Simulation summary

[HSE06@PBE] HgCdPBr in Pmm2, ε_[010] = +0.5%, uniaxial: theoretical smallest direct gap = 1.878 eV